Simulation summary

orthorhombic Sn$_{2}$BiNbO$_{6}$ (Pmm2) by r²SCAN+rVV10 (remark: doubtful) => m$_{h}$* (harmonic average over directions) 1.710 m_e
AgAl5Se8 (F-43m) by WC (remark: doubtful: the gap is so narrow that the bands may be inverted) => m$_{h}$* (harmonic average over directions) 0.707 m_e
orthorhombic Al$_{6}$P$_{5}$As (C222) by DFT-PBEsol => m$_{h}$* (harmonic average over directions) 0.321 m_e
orthorhombic GeO (Cmce) by DFT (LDA) => m$_{h}$* (harmonic average over directions) 1.413 m_e
monoclinic LuScTa$_{2}$O$_{8}$ (P2), (001) biaxial strain, ε = -1.5% by DFT-PBEsol (remark: doubtful) => m$_{h}$* (harmonic average over directions) 2.634 m_e
PbZnSe2 (Cm) by r²SCAN+rVV10 => m$_{h}$* (harmonic average over directions) 0.328 m_e
GeC2O6 (C2) by vdW-DF-cx => m$_{h}$* (harmonic average over directions) 2.041 m_e
monoclinic LaYTaNbO$_{8}$ (P2) by WC => m$_{h}$* (harmonic average over directions) 1.881 m_e